First-principles data

surface step RuOF4* + Al* → RuOF3* + AlF* on the (0001) face of ruthenium | optB88-vdW//rev-vdW-DF2 (remark: this method puts whole depositions too far uphill) | ΔrE for separately adsorbed species: -2.09 eV
IrO(acac)(ad) → Ir(acac)(ad) + O(ad) on iridium (111), acac: acetylacetonate | r²SCAN+rVV10//rev-vdW-DF2 (remark: this method puts whole depositions too far uphill) | ΔrE for separately adsorbed species: -0.17 eV
cleavage of bromine from surface-bound MoOBr, with MoO and Br both staying adsorbed, on tetragonal MoSi2(112) terminated by silicon | rev-vdW-DF2 (remark: this method puts whole depositions too far uphill) | ΔrE for separately adsorbed species: 0.20 eV
amorphous SiO2 with a methylated surface, used as a model of SiOCH, having 2.8 Si-CH3 and 1.4 OH per square nanometer, reaction OH* + triazole → C2H2N3* + H2O (triazole = 1,2,4-triazole), 1.45 nm² cell | r²SCAN+rVV10 (remark: not checked against measurements; one patch of a glass that a learned potential made; the slab may have a lower form) | ΔE_rxn (separated reactants → adsorbed products): 0.23 eV | reaction energy from the separated reactants to the separated products: 0.44 eV | energy required to desorb the gaseous product: 0.21 eV
the reaction SiI4* → SiI3* + I* on Si-terminated NbSi2(10-12) | rev-vdW-DF2 (remark: not checked against measurements) | ΔrE for separately adsorbed species: -1.67 eV
BC_ad → B_ad + Cad on molybdenum (110) | optB88-vdW//rev-vdW-DF2 (remark: not checked against measurements) | ΔrE for separately adsorbed species: 0.50 eV
a-Si3N4 with 4.3 NH2/nm² and 4.3 NH/nm², reaction N-H* + SiMe(NMe2)3 → N-SiMe(NMe2)2* + HNMe2 (SiMe(NMe2)3 = tris(dimethylamino)(methyl)silane), 1.16 nm² cell | HSE06-D3(BJ)//r²SCAN+rVV10 (remark: not checked against measurements; its edge-sharing tetrahedra may be unusually reactive; one patch of a glass that a learned potential made; the slab has a lower form) | ΔE_rxn (separated reactants → adsorbed products): -1.22 eV | reaction energy from the separated reactants to the separated products: -0.73 eV | energy required to desorb the gaseous product: 0.49 eV
the reaction Rh(CH2CHCHCH2)(Cp)* → Rh(Cp)* + CH2CHCHCH2* on Rh(111) | RPBE//rev-vdW-DF2 (remark: this method puts whole depositions too far uphill) | ΔrE for separately adsorbed species: -0.91 eV